Calculated properties

AuHfTiO5 (P2_1/c) | r2SCAN+U | ρ 8.15 g/cm^3 | E_compound − E_competing phases 64 meV/atom
Ac4Ni5Hf4Sn3Sb2F10 (P3m1) | HSE | ρ 9.18 g/cm^3 | E_compound − E_competing phases 22 meV/atom
BaGa2GeSiO8 (C2/c), no spin | r²SCAN | ρ 4.22 g/cm^3 | cohesion energy 5.49 eV atom⁻¹
YCu5S4 (P2/c) | r2SCAN+rVV10 | ρ 5.34 g/cm^3 | E_compound − E_competing phases 28 meV/atom | cohesion energy 4.49 eV atom⁻¹
Li4O (I4_1/amd) | r²SCAN | ρ 1.26 g/cm^3 | E_compound − E_competing phases 179 meV/atom | cohesion energy 2.84 eV atom⁻¹
Cu3RuO4 (P-1) | r²SCAN | ρ 6.41 g/cm^3 | E_compound − E_competing phases 25 meV/atom | cohesion energy 4.48 eV atom⁻¹ | DOS at the Fermi level 0.23 per eV per atom
Cu3AlO6 (R3) | r²SCAN | ρ 5.66 g/cm^3 | E_compound − E_competing phases 77 meV/atom | cohesion energy 4.45 eV atom⁻¹
Zr2TiO6 (Pbcn) | r²SCAN | ρ 5.51 g/cm^3 | E_compound − E_competing phases 15 meV/atom | cohesion energy 7.27 eV atom⁻¹